Au2HgCl3I [P1]
functional: DFT-PBEsol
remark: doubtful: it relaxed to a cell whose proportions differ from the given one's by over 8%
lowest optical phonon at the zone centre (negative if imaginary): 20.98 cm⁻¹
mean electronic relative permittivity: 5.378
long-wavelength refractive index (mean over directions): 2.319

BaIrGe2 [R-3m, No. 166]
functional: HSE12s
lowest optical phonon at the zone centre (negative if imaginary): -38.51 cm⁻¹

Ag3Cd2BiO6 [C2/m]
functional: MACE-MPA-0 (machine-learned potential)
lowest optical phonon at the zone centre (negative if imaginary): 33.18 cm⁻¹

Pb2HgSnTe4 [P4mm]
functional: DFT (r2SCAN)
lowest optical phonon at the zone centre (negative if imaginary): -30.62 cm⁻¹

MgZn5Se2Te4 [P3m1, No. 156]
functional: DFT-PBEsol
lowest optical phonon at the zone centre (negative if imaginary): 23.57 cm⁻¹

L12 CoPt3, +1.2% shear strain between [110] and [001]
functional: hybrid DFT (HSE06)
lowest optical phonon at the zone centre (negative if imaginary): 113.2 cm⁻¹

Sc2Se [P4/nmm, No. 129]
functional: DFT-PBEsol
lowest optical phonon at the zone centre (negative if imaginary): 91.57 cm⁻¹

PbS [P4/nmm]
functional: DFT (LDA)
lowest optical phonon at the zone centre (negative if imaginary): 59.14 cm⁻¹

MgHf4InN2 [P-6m2]
functional: DFT-PBEsol
lowest optical phonon at the zone centre (negative if imaginary): 44.86 cm⁻¹
resistivity from phonons at 300 K (in the basal plane): 39.90 μΩ cm
resistivity from phonons at 300 K (along c): 67.84 μΩ cm
electron-phonon coupling constant λ: 0.362
electrons' mean free path at 300 K: 5.676 nm

Li2GaScO4 [I-4, No. 82]
functional: hybrid DFT (HSE06)
lowest optical phonon at the zone centre (negative if imaginary): 216.3 cm⁻¹

MgLaNi2Bi2 [P-3m1, No. 164]
functional: hybrid DFT (HSE06)
lowest optical phonon at the zone centre (negative if imaginary): 57.93 cm⁻¹

FrRbAg2Te2 [P-3m1], on the lattice of FrKAg2Te2
functional: DFT-PBEsol
lowest optical phonon at the zone centre (negative if imaginary): 39.28 cm⁻¹